DFT results

Within DFT (r2SCAN), monoclinic La3Pd7Sb4 [No. 12] is found to have a plasma frequency of 2.52 eV, a Fermi-surface rms average of vF of 3.28 ×10⁵ m/s, a figure of merit ρ0λ of 27.7 ×10⁻¹⁶ Ω m², a min. plasma freq. of 1.92 eV, a largest principal plasma frequency of 3.30 eV and a figure of merit ρλ along the optimal transport axis of 17.0 ×10⁻¹⁶ Ω m².

Within r2SCAN with spin–orbit coupling, GaPoCl [Pnnm] is found to have a valence-band spin splitting of 0.00 meV, a valence-band spin-splitting coefficient α of 0.00 eV Å, a CB spin splitting of 0.00 meV and a spin-splitting parameter α of the conduction band of 0.00 eV Å.

Within DFT (r2SCAN), B11 TiAg [P4/nmm] is found to have an ε′(633 nm) of -7.9 and an ε″(633 nm) of 31.

hexagonal TiVCAs [No. 187] was studied in DFT (r2SCAN), where its ⟨V_Bader⟩(Ti) equals 8.8 Å3, its ⟨V_Bader⟩(V) equals 8.9 Å3, its ⟨V_Bader⟩(C) equals 12.4 Å3 and its ⟨V_Bader⟩(As) equals 19.8 Å3.

orthorhombic HfMoGe [No. 62] was studied in DFT (r2SCAN), where its ⟨V_Bader⟩(Hf) equals 14.4 Å3, its ⟨V_Bader⟩(Mo) equals 17.9 Å3 and its ⟨V_Bader⟩(Ge) equals 18.9 Å3.

Within DFT (r2SCAN), tetragonal VCuSb [No. 129] is found to have a bulk modulus B of 93 GPa.

Within DFT (r2SCAN), hexagonal InTi3N2 [No. 194] is found to have a ⟨V_Bader⟩(In) of 24.4 Å3, a ⟨V_Bader⟩(Ti) of 9.5 Å3 and a ⟨V_Bader⟩(N) of 11.6 Å3.

Within r2SCAN+rVV10, ZnTeI [C2/m] is found to have a density-of-states mass md* for holes of 0.91 m₀, an effective density of states for holes at T = 300 K of 2.2e+19 cm^-3 and an energy separation between the two highest valence bands of 0.63 eV.